First-principles data

| formula | symmetry | method | volume [Å³/atom] |
|---|---|---|---|
| Ba3Cr2WO9 | R-3m | r2SCAN+U+rVV10 | 13.7 |